At the transition-state theory on r2SCAN+rVV10 level, the reaction MoO2Cl2 → MoO2Cl* + Cl* on (0001) surface of ruthenium with all fcc hollow sites occupied by hydrogen atoms (surface cell area 1.01 nm², p = 10 Pa) (remark: this method missed its lab check on sticking probabilities; a lower path may exist; another reaction may be faster) shows an E$_a$(from adsorbed state, 250 °C) in the Arrhenius rate law of 0.94 eV, a log10 of the pre-exponential factor for the reaction from the adsorbed state in s⁻¹ at 250 °C of 12.1, a log10 of the rate constant from the adsorbed state in s⁻¹ at 250 °C of 3.0, a log k$_b$ (base 10, backward reaction, s⁻¹) at 250 °C of 4.8 and a log10 of the site-normalized forward reaction rate in s⁻¹ at 250 °C, treating the reaction as irreversible of -5.4.

According to DFT (r2SCAN), an interstitial F solute at the (011) twin grain boundary in C54-type TiSi$_2$ (0.88 solute atoms per square nanometre, a-axis shortest, c-axis longest) has a min. F-Si interatomic distance, d$_{min}$ of 1.81 Å, a min. F-Ti interatomic distance, d$_{min}$ of 2.02 Å, a Bader partial charge on the F solute of -0.94 e and an expansion normal to the boundary relative to the clean boundary of 0.05 Å.

At the B2GP-PLYP-D3(BJ)//ωB97X-D3(BJ) level, the gas-phase dissociative ionization e⁻ + GeH2Cl2 → GeHCl2⁺ + H + 2 e⁻ (remark: not checked against measurements) shows a minimum energy thermochemically required for the reaction at 0 K of 11.50 eV.

According to HSE06 on r2SCAN+rVV10 geometries, a polar o-phase (Pca21) Hf$_{0.5}$Zr$_{0.5}$O$_2$ (100) film with 6 layers of metal ions and vacuum on both sides (polarization along c, alternating Hf/Zr cation planes, 26 Å² surface cell with 1 O added per face in a peroxo configuration) (remark: not checked against measurements; the k-mesh can miss a band edge) has a depth of the bulk conduction band minimum below the vacuum level of the positive polar face of 2.79 eV and a χ (bulk CBM, P⁻ surface) of 2.98 eV.

At the DFT (r2SCAN) level, an O atom (bonded to 2 In and 1 Ga; 2.82 Å from the defect) at an O vacancy holding one H (charge +1; as H on metal; the missing O was bonded to 1 In, 1 Ga and 1 Zn; nearest metals Ga at 1.8 Å, Zn at 2.1 Å, In at 2.4 Å, Zn at 3.0 Å and Ga at 3.5 Å) in glassy InGaZnO$_4$ (remark: not checked against measurements; a learned potential made the glass; includes a lasting rearrangement of the glass; without the cell's charged background, about 0.2 eV higher per unit of positive charge; with the core hole its sign may differ) shows an initial-state contribution to the O 1s binding energy shift from the average over O atoms in the defect-free film of 0.42 eV and an initial-state ΔBE(O 1s) vs. the same atom without the defect of 0.00 eV.

According to DFT (LDA), anatase-phase TiO$_2$ in which hafnium replaces 3 of the titanium atoms in 8 formula units (SQS, no configurational averaging, zero-stress cell, space group: P2, axes: ideal anatase, a ≤ b, single domain, strain-clamped, 0 K) (remark: the same calculation in r2SCAN+rVV10 missed its lab check) has a b-axis relative permittivity between −1 and +1 MV/cm of 57.3, a change in b-axis polarization from 0 to 1 MV/cm, for the stiffer sign of the field of 4.69 μC/cm2, a b-axis energy storage density (ESD) at 1 MV/cm in the stiffer sense of 2.09 J/cm³, a P(1 MV/cm) − P(0) along the softer sense of b of 5.28 μC/cm2 and a stored energy density U under an electric field of 1 MV/cm in the more polarizable sense along b of 2.36 J/cm³.

According to transition-state theory on r2SCAN+rVV10, the reaction Si-O + HCl → Si-Cl + H-O of one molecule with one Si-O bond in Si$_2$N$_2$O with an amorphous structure (attack at the Si of one SiO3N1 unit, 1.6 Å bond taken as typical, leaving O shared by 2 Si with a bridging angle of 145°) (remark: not checked against measurements; a learned potential made the glass; other bonds change too; the attacked bond doesn't fully break; no tunnelling or back reaction) has a pre-exponential factor including the ZPE term at 900 °C (log10 of the value in s⁻¹) of 12.9.

At the rev-vdW-DF2 level, CNC(CH₃)NC on Rh(111) (remark: this method missed its lab check) shows a ΔE$_f$ (vs. CH$_4$(g), NH$_3$(g), H$_2$(g)) of 4.63 eV.

According to LAK + Boltzmann transport with a constant mean free path, Sn$_2$NaAs$_2$ in R-3m (DFT-r2SCAN optimised crystal structure) (remark: the same calculation in r2SCAN missed its lab check; without dispersion, so weakly bound layers or chains may lie too far apart; the mean Hall coefficient's sign depends on the scattering that is assumed; so anisotropic that a polycrystal's value can lie far from the mean) has an ordinary low-field Hall coefficient R$_H$ for B ∥ a at 295 K (negative for electrons) of 7.02 ×10⁻¹⁰ m³/C, a 295 K low-field ordinary Hall coefficient (B along c, electrons negative, holes positive) of 3.33 ×10⁻¹⁰ m³/C and a 295 K ordinary Hall coeff. (low field, avg. over directions, − for electrons, + for holes) of 5.79 ×10⁻¹⁰ m³/C.

At the PBE0-D3(BJ)//ωB97X-D3(BJ) level, the gas-phase dissociative ionization e⁻ + InMeF(dmp) → InMeF + dmp⁺ (rearranged) + 2 e⁻ (dmp: 3-dimethylaminopropyl) (remark: not checked against measurements) shows a minimum energy thermochemically required for the reaction at 0 K of 8.21 eV.

According to RPBE, ordered C-for-Si substitution (1 per 32 Si sites) in silicon (Si) in Fd-3m (Si$_{31}$C (I-43m), uncharged cell, stretched in the [111] direction with all other strains free to relax) (remark: not checked against measurements; earlier instabilities weren't tested; the crystal gives way abruptly) has an ideal tensile strength σ$_{ideal}$ at the first Cauchy stress maximum of 16.4 GPa and a critical engineering strain ε$_c$ at peak tensile stress of 12.2 %.

According to ωB97M-V//ωB97X-D3(BJ), the reactant complex of the gas-phase abstraction Pt(CH3)2(cod) + CH3 → Pt(CH2)(CH3)(cod) + CH4 (doublet; cod: 1,5-cyclooctadiene) (remark: not checked against measurements) has an enthalpy minus the summed enthalpies of the isolated reactants, all at 298 K of -30.7 kJ mol⁻¹.

According to PBEsol (partly with r2SCAN force constants) + T-matrix and Boltzmann transport, the point defect C$_{\mathrm{In}}$ in indium phosphide (InP) (1×10²⁰ cm⁻³ neutral defects, each with 1 unpaired electron and carbon relaxed off-center) (remark: the same calculation in r2SCAN missed its lab check; leaves out scattering by the defect's spin or reorientation) has a lattice thermal conductivity κ$_L$ at 300 K in the mass-only approximation for defect scattering of 28.8 W/m-K and a LTC at 300 K with the defect modelled solely by changes in interatomic force constants of 18.8 W/m-K.

At the DFT (r2SCAN) level, a Zn atom (bonded to 4 O; 2.91 Å from the defect) at an O vacancy holding two H (charge +2; as one H on metal and a hydroxyl; the missing O was bonded to 2 In and 2 Zn; nearest metals Zn at 2.0 Å, In at 2.1 Å, In at 2.6 Å, Zn at 3.0 Å and Zn at 3.0 Å) in a-InZnO (In:Zn = 1:2) (remark: not checked against measurements; a learned potential made the glass; without the cell's charged background, about 0.2 eV higher per unit of positive charge; with the core hole its sign may differ) shows an initial-state contribution to the Zn 1s binding energy shift from the average over Zn atoms in the defect-free film of 0.72 eV and an initial-state ΔBE(Zn 1s) vs. the same atom without the defect of 0.24 eV.

According to DFT (r2SCAN), C on Si's site next to P on Si's site in 4H-SiC in P63mc (4H polytype, charge +1, C1 symmetry, local vibrational mode: the 7th highest of 7, in a phonon gap) (remark: its lab check passed, but had no case like this) has a ¹²C→¹³C isotope shift of the harmonic frequency for the defect's C atom of -0.5 1/cm.

At the transition-state theory on r2SCAN+rVV10 level, the reaction HfCl4 → HfCl3* + Cl* at a full inhibitor layer of acetylacetone (enol) (bound by Hacac + OH* → C5H7O2* + H2O; 2.8 per nm²) on Cu2O(100) with 5.6 bridging OH per nm² (a model of copper's native oxide) (1.43 nm² cell, gas at 10 Pa) (remark: not checked against measurements; from a constrained structure, not a true saddle; in the adsorbed product the ligand only bridges to the surface; the product can fall back, so it assumes a further step that takes 1 s; the top may be a constrained point on the way into the layer; with estimated vibrations) shows a log10 of the net rate per site in s⁻¹ at 150 °C, ignoring competing reactions of -0.7, a log10 of the net rate per site in s⁻¹ at 250 °C, ignoring competing reactions of -2.4 and a log10 of the net rate per site in s⁻¹ at 350 °C, ignoring competing reactions of -4.0.

At the r2SCAN ΔSCF on r2SCAN+rVV10 geometries level, a C atom (in C5H14AlO; bonded to 3 H and C; one of 2 alike) of reacted AlMe2(OiPr) (turned into C5H14AlO (with H from the slab, on O)) on TiN(111), with a full layer of O in the places of the next N, and H on one O in three (coverage 1.08 per nm²) (remark: its lab check passed, but had no case like this; an idealized termination; other products may be lower; the hole is probably overscreened in this small cell) shows a C 1s core-level binding energy relative to E$_F$ (calibrated against one experimental peak) of 285.90 eV.

At the r2SCAN+rVV10 level, interstitial F at the coincidence interface of Si-terminated CoSi2(111) with two sheets of graphene (most stable site, one solute atom per 1.10 nm², matched at 3:7 surface cells, rotated by 10.9°, graphene strained by 0.1% and 0.1%) (remark: an idealized interface, with no sites tried inside the graphene) shows a solute-to-nearest-Si distance for the F solute of 1.67 Å, a solute-to-nearest-Co distance for the F solute of 2.11 Å, a net atomic charge of the F solute (Bader) of -0.88 e and a fluorine solute atomic volume from Voronoi analysis of 16.9 Å³.

At the transition-state theory on r2SCAN+rVV10 level, the reaction C6H11O* + H* → C6H12O at a full inhibitor layer of 3-hexyne (bound by hexyne + H* → C6H11*; 2.5 per nm²) on amorphous HfO2 with 6.7 OH per nm² (1.19 nm² cell) (remark: this method missed its lab check on layers' densities and losses; one patch of a glass that a learned potential made) shows a log10 k in s⁻¹ for the product desorption step at 250 °C of 6.6.

According to ωB97M-V/SMD//B3LYP-D4, the aqueous-phase hydrolysis of the Si-C linkage by H$_3$O⁺ in the SiF$_3$-CH$_3$ cluster representing a low-κ organosilicate dielectric (3 extra explicit H2O, [etchant] = 1 M, associative pathway) (remark: this method missed its lab check; probably too high, as the hydronium must stay beside the bond) has a gas-phase electronic energy component of the Gibbs free energy of activation at 25 °C of 202.6 kJ mol⁻¹, a continuum solvation correction ΔΔG_solv to the free-energy barrier at 25 °C of -80.5 kJ mol⁻¹, a ΔZPE term of the free-energy barrier ΔG‡ at 25 °C of 3.9 kJ mol⁻¹, a ΔH$_{therm}$ contribution to ΔG‡(25 °C) of -6.9 kJ mol⁻¹ and a −TΔ‡S (25 °C) of 65.9 kJ mol⁻¹.

According to RPBE//rev-vdW-DF2, CHCHCHCHCH adsorbed on Si-terminated MnP-type RhSi(011) (axes b < a < c) (remark: the same calculation in rev-vdW-DF2 missed its lab check) has an E$_{form}$ using CH$_4$ gas and H$_2$ gas as references of 7.24 eV.

According to DFT-PBEsol, Hf$_{0.5}$Zr$_{0.5}$O$_2$ in the polar orthorhombic phase (space group Pca2_1, No. 29) with uncompensated V_O on 3.12% of O sites (zero stress, single Hf$_{16}$Zr$_{16}$O$_{62}$ SQS, lowest-energy unconstrained switching path found, 32 f.u. reversed) (remark: not checked against measurements; a path that begins at a vacancy wasn't tried) has an activation barrier for ferroelectric switching of 51.2 meV per formula unit.

According to DFT (r2SCAN), vanadium incorporated on the In sublattice in cubic indium oxide (In site (6 × O, 2.13–2.23 Å), q = +2) (remark: such values missed their lab check, which had only other elements) has an indium 3d initial-state chemical shift in binding energy, referenced to the perfect lattice and averaged over the 2 atoms in the lower-valued of 2 distinct sets lying 3.4 Å from the centre of the defect of 0.67 eV, a mean In 3d BE shift vs. defect-free bulk in the initial-state approximation (2 atoms 3.4 Å from the defect centre, higher-valued of 2 groups at this distance) of 0.81 eV, an initial-state In 3d core-level binding-energy shift relative to the perfect crystal, averaged over 2 atoms 3.5 Å from the defect center of 0.71 eV, an initial-state In 3d BE shift vs. pristine bulk (one atom at 3.8 Å from the defect center, lower-valued of 2 distinct environments there) of 0.69 eV and a mean In 3d BE shift vs. defect-free bulk in the initial-state approximation (4 atoms 3.8 Å from the defect centre, higher-valued of 2 groups at this distance) of 0.79 eV.

At the PBE0-D3(BJ)/SMD//B3LYP-D4 level, the aqueous hydrolysis of the silicon model compound SiH$_2$(SiH$_3$)-SiH$_3$ at the Si-Si bond (3 additional explicit water molecules, pure water, direct pathway without an adduct) (remark: this method missed its lab check) shows an overall free-energy barrier ΔG‡ (25 °C, largest climb from the reactants or any earlier minimum) of 128.6 kJ mol⁻¹ and a lg(k/s⁻¹) per bond from Eyring theory in pure H2O at 25 °C of -9.7.

According to r2SCAN+rVV10, the reaction Si-O + HF → Si-F + H-O of one molecule with one Si-O bond in amorphous SiO$_2$ (OH/Si = 1/6, modeled as Si$_{36}$O$_{75}$H$_6$) (in the cleavage product of an individual 1.61 Å Si–O bond chosen for a low-lying transition state, target Si bearing 4 O, departing O shared by 2 Si, bridging angle 130°) (remark: the glass is a bond-switching model; the attacked bond doesn't fully break) has a r(Si_attacked–O_leaving) of 1.84 Å, a distance between the attacked Si and the F of the molecule of 1.71 Å, a distance between the F of the molecule and the transferred H of 1.93 Å and a r(leaving O···transferred H) of 0.98 Å.

According to ωB97M-V/SMD//B3LYP-D4 with no outer waters, aqueous [Pd(OH)4]²⁻ (square planar, singlet) has a partial charge on Pd from IAO population analysis of 0.90 e, a ⟨q$_{IAO}$⟩ of the OH ligands of -0.73 e and a q$_{IAO}$(most positive H) of 0.361 e.

According to HSE06 on r2SCAN+rVV10 geometries, antipolar Pbca HfO$_2$ co-doped with 6.25% Nb on the cation sublattice and 3.12% N on the anion sublattice (0 GPa, Hf$_{30}$Nb$_2$O$_{62}$N$_2$ quasirandom supercell, single configuration) (remark: not checked against measurements) has a ΔE relative to the polar Pca2_1 phase of -11.1 meV per formula unit.

At the RPBE//r2SCAN+rVV10 level, the reaction O-H* + Hf(NMe2)4 → O-Hf(NMe2)3* + HNMe2 (first ligand exchange) on GaN(0001), with OH on three in four of the top Ga atoms and H2O on the rest (surface supercell of 1.05 nm²) (remark: r2SCAN+rVV10 missed its lab check on barriers; a barrierless path may exist; a lower path may exist; other bonds change too; the polar slab has an unscreened field) shows an E$_a$,rev (from adsorbed products) of 1.43 eV.

At the rev-vdW-DF2 level, MoCl4 adsorbed on Mo(110) precovered with 7.1 NH per nm² (1.12 nm² cell) (remark: this method missed its lab check on clean surfaces; the layer rearranges into a higher form than its reference, and a lower one may exist; it may split as it lands; an adsorbed state may be short-lived; the layer has a lower arrangement that the search missed; the search may have missed a lower arrangement of the layer) shows a weakening of adsorption relative to the clean surface (positive if weaker) of 0.84 eV.

According to HSE06 on r2SCAN geometries, an H atom (neighbours Ga at 1.66 Å (which has 3 O), Zn at 1.71 Å (3 O); nearest O at 2.68 and 2.71 Å) at an O vacancy holding two H (charge 0; as two H on metals; the missing O was bonded to 2 Ga and 1 Zn; nearest metals Ga at 1.7 Å, Zn at 1.9 Å, Ga at 2.9 Å, Zn at 3.4 Å and Zn at 3.6 Å) in a-GaZnO (Ga:Zn = 1:5) (remark: such values missed their lab check, which had only other elements; a learned potential made the glass; includes a lasting rearrangement of the glass) has a C_Q (e²qQ/h) of ²H of 0.060 MHz and an electric field gradient asymmetry parameter of 0.63.

At the DFT (r2SCAN) level, Cl substituting for Al at the Σ3 (112)[1-10] symmetric tilt grain boundary in RuAl with the CsCl structure (substituted for the most compressed Al atom, one solute atom per 0.87 nm² of grain boundary) (remark: not checked against measurements; the host has moments that may be an artifact) shows an E$_{seg}$ relative to a substitutional site in bulk RuAl (negative if bound) of -0.04 eV.

At the TASK level, a stack of nitrided SiO2 on Si0.75Ge0.25(110) strained to Si (at interface 1) (remark: one small model of the interface; the same calculation in HSE06 missed its lab check) shows a VBO (VBM of Si$_{0.75}$Ge$_{0.25}$ minus VBM of amorphous SiO$_2$) of 3.55 eV and a conduction band offset (CBO) of amorphous SiO$_2$ relative to Si$_{0.75}$Ge$_{0.25}$, positive if the amorphous SiO$_2$ CBM is higher of 4.13 eV.